First-principles data

We ran r2SCAN meta-GGA on double perovskite strontium gadolinium tantalate and found that its incompressibility is 146 GPa.
We ran r2SCAN+rVV10 on ZnWB4C16N16 (P-3m1) and found that its incompressibility is 22 GPa.
We ran r2SCAN+rVV10 on orthorhombic polyethylene (CH2) and found that its incompressibility is 29 GPa.
We ran r2SCAN meta-GGA on Pd48SiP15 (Cm) and found that its incompressibility is 152 GPa.